Formula, Case, Functional, Remark, E_ads for reactive adsorption from the gas phase (negative if exothermic) [eV]
"MeCHO adsorbed on Si(100)-(2×1), with one OH and one H on each dimer, and every OH on the same side of the row", "coverage 0.85 per nm², reacted: its O on 1 Si, 1 of its C on 1 Si, inserted into a surface bond, and in the surface 1 Si-Si bond opened", r2SCAN+rVV10, not checked against measurements; other products may be lower, -1.79
SiF2/a-SiO2 with 4.1 surface OH groups per nm², "coverage 0.69 per nm², reacted: its Si on 1 O and 1 Si, inserted into a surface bond, and in the surface 1 Si-O bond opened", HSE06-D3//r2SCAN+rVV10, "the same calculation in r2SCAN+rVV10 missed its lab check; one small patch, and a learned potential made the glass; the surface is metastable, as it has a lower form; other products may be lower", -1.75